Computed values

Q: What does HISS give for the (100) surface of Cu2CdSiS4 (space group I-42m) (10.8 Å film)?
A: The calculated direct band gap is 2.660 eV.
Measurements on bulk Cu2CdSiS4 (orthorhombic, Pmn21) find a band gap of 2.45 eV.

Task: estimate the MVS result for InAl$_2$P$_2$As (space group No. 8) (remark: doubtful).
Answer: m$_e$* 0.33 m_e

Q: What does PBEsol+SOC give for Y$_4$Co$_4$InGa (space group No. 83)?
A: The near-Fermi-level density of states (DOS, window half-width ≈ 0.4 eV) is 0.947 states/eV per atom, the max. atomic spin moment m$_s$ is 0.444 μ_B and the largest orbital moment magnitude on any atom is 0.037 μ_B.

Task: estimate the hybrid DFT (HSE06) result for Al substituting for Zn (next to 2 Ga and 1 Zn) in Ba3Zn4Ga2 (space group C2/m) (1 in 12).
Answer: energy of substitution -0.09 eV

Task: estimate the r2SCAN+SOC result for a (11-20)-oriented SrRhAs surface (space group No. 194) (slab thickness = 4.2 Å) (remark: doubtful: it includes the strain energy of another functional's geometry).
Answer: surface energy γ 0.99 J/m^2

Q: What does DFT (r2SCAN) give for Pb$_4$SnSeTe$_4$ (space group No. 107)?
A: The cell volume per atom is 33.7 Å^3/atom.

Q: What does PET-MAD-S 1.6 (machine-learned potential) give for the (110) surface of V3Rh2Pt (space group P4/mmm) (3.8 Å film)?
A: The surface energy γ is 2.64 J/m^2.

Task: estimate the DFT (PBEsol) result for TiNb2Mo3 (space group P4/mmm).
Answer: formation energy per atom -0.10 eV/atom

Q: What does HISS+SOC give for a (11-20)-oriented Ba$_2$AuP surface (space group No. 160) (slab thickness = 6.8 Å) (remark: doubtful: it includes the strain energy of another functional's geometry)?
A: The surface energy γ is 0.58 J/m^2.

Task: estimate the r2SCAN+SOC result for a neutral Ru vacancy (site 1 of 3) in Ti4Ru5Si (space group P4/mmm) (40-atom cell).
Answer: near-Fermi-level density of states (DOS, window half-width ≈ 0.4 eV) 0.297 states/eV per atom

Task: estimate the DFT-LDA result for the (100) surface of PtNi2Cu5 (space group I4/mmm) (5.4 Å film).
Answer: E$_{vac}$ − E$_F$ 5.17 eV

Q: What does DFT (r2SCAN) give for a (11-20)-oriented Ir$_2$Cu$_3$Al$_3$ surface (space group No. 156) (slab thickness = 10.4 Å)?
A: The near-Fermi-level density of states (DOS, window half-width ≈ 0.2 eV) is 0.401 states/eV per atom.

Q: What does HISS give for Sr$_3$Hf$_3$HO$_8$ (space group No. 1) (closely spaced dopants) (remark: doubtful: it includes the strain energy of another functional's geometry)?
A: The defect–defect interaction energy (negative if attractive) is -1.560 eV.

Q: What does DFT (PBEsol) give for a (100)-oriented YScGa surface (space group No. 62) (slab thickness = 7.6 Å)?
A: The near-Fermi-level density of states (DOS, window half-width ≈ 0.2 eV) is 1.053 states/eV per atom.

Task: estimate the hybrid DFT (HSE06) result for a (11-20)-oriented CrTi$_2$MoN$_4$ surface (space group No. 156) (slab thickness = 5.6 Å).
Answer: max. atomic spin moment m$_s$ 2.463 μ_B

Task: estimate the BLYP result for K3Na3AsP2H3 (space group R3).
Answer: cell volume per atom 25.4 Å^3/atom

Task: estimate the DFT (r2SCAN) result for Te substituting for S (site 2 of 3) in Hg2Zn2S3Se (space group Pm) (1 in 12).
Answer: length of lattice vector a 7.047 Å, cell length b 4.071 Å, unit cell dimension c 7.081 Å, average distance from the dopant site to its 4 nearest neighbors 2.668 Å and relative variation of the volume per atom 2.254 %

Task: estimate the r2SCAN+D3(BJ) result for a neutral vacant oxygen site (Va$_{\mathrm{O}}$) (site 5 of 10) in MgZrTiO$_5$ (space group No. 8) (periodic cell with 48 atoms).
Answer: calculated widest band gap in the vicinity of the Fermi level 2.795 eV and calculated energy gap between occupied and unoccupied states 0.720 eV

Task: estimate the HISS result for a (11-20)-oriented MgPb$_3$S$_4$ surface (space group No. 166) (slab thickness = 8.1 Å).
Answer: calculated band gap 2.67 eV

Task: estimate the DFT-LDA result for SnHgSe$_2$ (space group No. 160).
Answer: cell volume per atom 28.2 Å^3/atom

Q: What does optPBE-vdW give for YAgIn$_5$ (space group No. 123) (remark: doubtful: it includes the strain energy of another functional's geometry)?
A: The formation energy per atom is -0.19 eV/atom.

Task: estimate the DFT (PBEsol) result for La2Rh3Ge (space group P63/mmc).
Answer: near-Fermi-level density of states (DOS, window half-width ≈ 0.4 eV) 0.659 states/eV per atom

Q: What does DFT (r2SCAN) give for Ca$_7$In$_3$O$_2$ (space group No. 65)?
A: The length of lattice vector a is 4.814 Å, the cell length b is 23.93 Å and the unit cell dimension c is 4.938 Å.

Task: estimate the hybrid DFT (HSE06) result for magnesium substituting for hafnium (Mg$_{\mathrm{Hf}}$) (4-fold site) in Hf$_3$Ge$_2$ (space group No. 127) (site fraction 1/18).
Answer: near-Fermi-level density of states (DOS, window half-width ≈ 0.4 eV) 0.382 states/eV per atom

Q: What does hybrid DFT (HSE06) give for a (101)-oriented Zr$_5$Al$_3$ surface (space group No. 140) (slab thickness = 7.2 Å)?
A: The calculated band gap is 0.00 eV.

Q: What does HSE06+D3 give for lead substituting for tin (Pb$_{\mathrm{Sn}}$) (site 4 of 4) in Sn$_4$PtS$_9$Se (space group No. 8) (25% Pb doping)?
A: The length of lattice vector a is 22.31 Å, the cell length b is 3.669 Å, the unit cell dimension c is 8.772 Å, the average distance from the dopant site to its 6 nearest neighbors is 2.640 Å and the relative variation of the volume per atom is 1.122 %.

Q: What does hybrid DFT (HSE06) give for a (11-20)-oriented Pb$_2$CdSTe$_2$ surface (space group No. 164) (slab thickness = 4.3 Å)?
A: The ionization energy is 5.38 eV.

Task: estimate the hybrid DFT (HSE06) result for platinum substituting for iron (Pt$_{\mathrm{Fe}}$) in BaFe$_2$Al$_9$ (space group No. 191) (site fraction 1/4).
Answer: energy of substitution -3.57 eV

Q: What does DFT (r2SCAN) give for a neutral germanium-on-phosphorus antisite (Ge$_{\mathrm{P}}$) in La$_6$GeP$_2$Te$_3$ (space group No. 2) (periodic cell with 36 atoms)?
A: The average outward displacement of the defect's nearest neighbors is 0.030 Å and the maximum host-atom displacement is 0.034 Å.

Task: estimate the HISS result for arsenic substituting for niobium (As$_{\mathrm{Nb}}$) in Ba$_3$SrNb$_2$O$_9$ (space group No. 164) (site fraction 1/4).
Answer: calculated widest band gap in the vicinity of the Fermi level 5.335 eV and calculated energy gap between occupied and unoccupied states 5.335 eV

Q: What does hybrid DFT (HSE06) give for a neutral vacant gallium site (Va$_{\mathrm{Ga}}$) in MgZrGa$_2$ (space group No. 123) (periodic cell with 32 atoms)?
A: The near-Fermi-level density of states (DOS, window half-width ≈ 0.4 eV) is 0.269 states/eV per atom.

Task: estimate the WC result for HfSnS$_4$ (space group No. 15).
Answer: hole conductivity effective mass (directional harmonic mean) 0.959 m_e